Simulation summary

formula, space group, system, theory, remark, result
hexagonal Ta2AlC, P63/mmc, lanthanum replacing tantalum (La(Ta)), optB86b-vdW on r2SCAN geometries, not checked against measurements, solution energy (against bulk La and bulk Ta) 3.03 eV
hexagonal ZrB2, P6/mmm, "gold replacing zirconium (Au(Zr)), element-rich limits at μi = μi(pure element) or where a vacancy formation energy reaches zero, other compounds neglected", r2SCAN meta-GGA, not checked against measurements; may not be converged with the cell's size, "solution energy (Zr-rich, Au from bulk Au) 6.74 eV; solution energy (B-rich, Au from bulk Au) 3.54 eV"
interstitial Ti atom in fluorinated silicate glass (SiOF) containing 7% F, -, "q = 0, ensemble mean over amorphous models, lowest-energy site in each", PBEsol on r2SCAN geometries, not checked against measurements; the glass is a bond-switching model, solution energy (against bulk Ti) 2.69 eV; solution energy (against a free Ti atom) -3.13 eV
"interstitial Tl in p-OSG (SiCOH), CH3/Si = 2/3", -, "charge state +2, EF at midgap, averaged over the lowest-energy site of each cell", r2SCAN+rVV10 on r2SCAN geometries, not checked against measurements; the glass is a bond-switching model, solution energy (against bulk Tl) 4.50 eV; solution energy (against a free Tl atom) 2.15 eV